Formula; Symmetry; System; Method; Remark; Result
La3Cu4Zn7; C2/m; neutral Cu vacancy (9-fold site), 28-atom cell; WC; -; DOS within ~0.4 eV of E_F 0.598 states/eV per atom
TaW2Mo2Si10; I4/mmm; -; rev-vdW-DF2; -; formation enthalpy -0.39 eV per atom
Ta3V2C5; -; slab model of the (100) surface, about 9 Å thick ({211} on the underlying cubic axes), with Nb for the outermost Ta; GGA-PBEsol; -; work function φ 4.05 eV
HfNiZn11; P-1; neutral C interstitial, 26-atom cell, from the pure elements; HSE06 hybrid DFT; doubtful: it includes the strain energy of another functional's geometry; formation energy 1.99 eV